Task: estimate the binary-encounter-Bethe (BEB) theory on Hartree-Fock orbitals with an ωB97M-V threshold result for gaseous WO2H2 (name: dihydridodioxotungsten) (remark: not checked against measurements).
Answer: 12 eV total electron ionisation (EI) cross-section 0.00776 Å²